Calculated properties

1. reaction 5 MoBr4(g) + 29/3 SiH3CH3(g) → Mo5Si3(s) + 20/3 SiBr3CH3(g) + 13 H2(g) + 3 CH4(g): ωB97M-V with measured sublimation enthalpies and rev-vdW-DF2's formation energy of the solid (remark: this method missed its lab check) enthalpy change of the reaction at 298 K -22.23 eV
2. reaction WBr5(g) + 5/2 CH3CH2OH(g) → W(s) + 5/2 CH3CHO(g) + 5 HBr(g): ωB97M(2) with measured sublimation enthalpies (remark: the same calculation in ωB97M-V missed its lab check) enthalpy change of the reaction at 298 K 2.52 eV
3. the reaction Co(acac)2(g) + 4 Zn(C2H5)2(g) → Co(s) + 4 Zn(g) + 2 CH3CCH(g) + 8 C2H4(g) + 4 CO(g) + 7 H2(g), acac: acetylacetonate: ωB97M(2) with measured sublimation enthalpies (remark: the same calculation in ωB97M-V missed its lab check) enthalpy change of the reaction at 298 K 15.85 eV
4. reaction Ir(EtCp)(cod)(g) + 26/5 N2H4(g) → Ir(s) + 52/5 HCN(g) + 13/2 H2(g) + 23/5 CH4(g), cod: 1,5-cyclooctadiene: ωB97M-V with measured sublimation enthalpies (remark: this method missed its lab check) enthalpy change of the reaction at 298 K 5.20 eV
5. overall reaction Mo(CO)6(g) + 6 SiH2I2(g) = MoSi2(s) + 4 SiHI3(g) + 6 CO(g) + 4 H2(g): ωB97M-V with measured sublimation enthalpies and rev-vdW-DF2's formation energy of the solid (remark: this method missed its lab check) enthalpy change of the reaction at 298 K 0.49 eV
6. reaction Rh(MeCp)(chd)(g) + 33/2 O3(g) → Rh(s) + C6H6(g) + 6 CO2(g) + 33/2 O2(g) + 9/2 H2O(g), chd: 1,3-cyclohexadiene: ωB97M(2) with measured sublimation enthalpies (remark: the same calculation in ωB97M-V missed its lab check) enthalpy change of the reaction at 298 K -66.63 eV
7. the reaction Ru(Me-amd)2(CO)2(g) + 5 O2(g) → Ru(s) + 6 CO2(g) + 4 HCN(g) + 7 H2(g), Me-amd: N,N'-dimethylacetamidinate: CCSD(T) with measured sublimation enthalpies enthalpy change of the reaction at 298 K -16.07 eV
8. reaction Sc(Me-amd)Cp2(g) + 4 SiH2I2(g) → ScSi(s) + 3 SiI2(g) + 6 C2H2(g) + 2 HCN(g) + 13/2 H2(g) + 2 I(g), Me-amd: N,N'-dimethylacetamidinate: CCSD(T) with measured sublimation enthalpies and rev-vdW-DF2's formation energy of the solid enthalpy change of the reaction at 298 K 24.47 eV